Calculated properties

| crystal | case | method | remark | barrier to permeation (highest point of the easiest path through the glass, relative to the free gas, median over 5 cells) [eV] | barrier to diffusion (highest point of the easiest path through the glass, relative to the lowest site, median over 5 cells) [eV] |
|---|---|---|---|---|---|
| amorphous SiO_x network with stoichiometry x = 1.5 (represented by Si44O66) | one HF molecule | PBE0-D3(BJ) on r2SCAN+rVV10 geometries | not checked against measurements; the glass is a bond-switching model; in some cells a lower path may be missing | 0.21 | 0.68 |